r2SCAN run on Hf3TiN4 in Cmmm finished: electronic DOS in a window of about ±0.4 eV centered on the Fermi energy = 0.376 states/eV per atom
PBEsol run on Ti8AlC4 in C2/m, neutral H interstitial, 26-atom cell (remark: doubtful: it relaxed to a cell whose proportions differ from the given one's by over 8%) finished: electronic DOS in a window of about ±0.4 eV centered on the Fermi energy = 0.560 states/eV per atom
HISS run on Ta4V2C3 in P3m1, No. 156, substitutional Hf on the Ta site (site 3 of 4), site fraction 1/16 finished: electronic DOS in a window of about ±0.4 eV centered on the Fermi energy = 0.242 states/eV per atom
PBEsol run on Hf3AuN in R-3m, No. 166, substitutional C on the N site, site fraction 1/7 finished: electronic DOS in a window of about ±0.4 eV centered on the Fermi energy = 0.536 states/eV per atom